First-principles data

AuAg4Sn (Pm)
functional: PBEsol
atomic volume: 17.8 A^3/atom